When ScIn2AlO6 (space group P-6m2) (on the lattice of ScGa2AlO6) is calculated with GGA-PBEsol (remark: doubtful), the hole mass (harmonic mean over directions) is 2.312 m_e.
When Si11GeN16 (space group P1) is calculated with GFN1-xTB (tight binding) (remark: doubtful), the hole mass (harmonic mean over directions) is 2.477 m_e.
We ran r²SCAN on InAlO3 (space group R32, rhombohedral) (remark: doubtful) and found that its hole mass (harmonic mean over directions) is 1.760 m_e.
When NaH4N3C3O4 (space group P-1) (-2% uniaxial strain along [001]) is calculated with PBE+D3(BJ) (remark: doubtful), the hole mass (harmonic mean over directions) is 5.919 m_e.
We ran LDA on an isolated sheet of ZrPI and found that its hole mass (harmonic mean over directions) is 0.310 m_e.
We ran r²SCAN on LuAl3O6 (space group R3, rhombohedral) (remark: doubtful) and found that its hole mass (harmonic mean over directions) is 2.410 m_e.
We ran GGA-PBEsol on Na3PS2Se2 (space group P21, monoclinic) and found that its hole mass (harmonic mean over directions) is 0.830 m_e and its energy relative to the Fmm2 order is 5.280 meV/atom.
When GaAl2N3 (space group Immm, orthorhombic) is calculated with GGA-PBEsol, the hole mass (harmonic mean over directions) is 0.710 m_e.
We ran LAK on Sb3V3N8 (space group Pm) and found that its hole mass (harmonic mean over directions) is 0.829 m_e.
When Ge2CO6 (space group C222) (at 2.5 GPa) is calculated with r²SCAN (remark: doubtful), the hole mass (harmonic mean over directions) is 3.170 m_e.
When baddeleyite (zirconia) ((001) in-plane biaxial strain of -3%) is calculated with GGA-PBEsol (remark: doubtful), the hole mass (harmonic mean over directions) is 0.940 m_e.
When GeO2 (space group Cc) (-0.75% biaxial strain in the (001) plane) is calculated with LDA (remark: doubtful), the hole mass (harmonic mean over directions) is 4.205 m_e.
When B3N2P (space group Amm2, orthorhombic) is calculated with r²SCAN+rVV10 (remark: doubtful), the hole mass (harmonic mean over directions) is 0.469 m_e.
We ran LDA on ordered Na0.5Li0.5S (space group P63/mmc, hexagonal) ((0001) in-plane biaxial strain of +0.75%) and found that its hole mass (harmonic mean over directions) is 0.669 m_e, its energy relative to the unstrained cell is 0.466 meV/atom and its mean in-plane stress, positive in tension is 0.617 GPa.
When Ge5SiN8 (space group R-3m) is calculated with PBE+D3(BJ), the hole mass (harmonic mean over directions) is 0.778 m_e.
When SnZnO2 (space group P4mm) is calculated with rVV10 (remark: doubtful), the hole mass (harmonic mean over directions) is 1.298 m_e.
When ordered Ge0.1Si0.9 (space group R3m, rhombohedral) (uniaxially strained by +2% along [1-100], zero transverse strain) is calculated with GGA-PBE, the hole mass (harmonic mean over directions) is 0.199 m_e, the energy relative to the unstrained cell is 4.309 meV/atom and the uniaxial stress, positive in tension is 3.350 GPa.
We ran GGA-PBEsol on IrNbS (space group Pmn21, orthorhombic) and found that its hole mass (harmonic mean over directions) is 0.429 m_e.
We ran r²SCAN+D3(BJ) on SnSSe (space group Cm, monoclinic) ((001) in-plane biaxial strain of -1%) and found that its hole mass (harmonic mean over directions) is 0.443 m_e, its energy relative to the unstrained cell is 1.278 meV/atom and its mean in-plane stress, positive in tension is -0.797 GPa.
When MgSc2O4 (space group I4/mmm, tetragonal) (lattice fixed to that of MgY2O4) is calculated with r²SCAN, the hole mass (harmonic mean over directions) is 1.188 m_e.
When Mg2LaTaO6 (space group C2/m) is calculated with GGA-PBE (remark: doubtful), the hole mass (harmonic mean over directions) is 1.686 m_e.
We ran GGA-PBE on NaBiO2 (space group R-3m, rhombohedral) ((10-10) in-plane biaxial strain of +4.5%) (remark: doubtful) and found that its hole mass (harmonic mean over directions) is 2.048 m_e.
When NaLiTaNbO6 (space group C2, monoclinic) is calculated with GLLB-SC (remark: doubtful), the hole mass (harmonic mean over directions) is 3.217 m_e.
We ran mBJ on cubic barium titanate (strained +1.8% in shear between [110] and [001]) and found that its hole mass (harmonic mean over directions) is 1.327 m_e.